Compound  System  Functional  Remark  C 1s core ionization energy (relative to the vacuum level of the surface with no adsorbate, calibrated using one experimental peak) [eV]
amorphous SiO2 with 4.1 OH per nm²  C atom (in C2H5; bonded to 3 H and C) of reacted AlEt3 (split into C4H10Al (on O) and C2H5 (on Si)), coverage 0.69 per nm²  PBEsol ΔSCF on r2SCAN+rVV10 geometries  its lab check passed, but had no case like this; one small patch, and a learned potential made the glass; the surface is metastable, as it has a lower form; other products may be lower  289.72